First-principles data

DFT-r2SCAN run on hexagonal lithium peroxide, -1.5% strain applied along the [1-100] axis finished: effective mass of electrons = 0.92 m₀
AM05 run on CsHgTlCl₆ (space group #149), uniaxial [11-20] strain of +3%, laterally clamped finished: effective mass of electrons = 0.88 m₀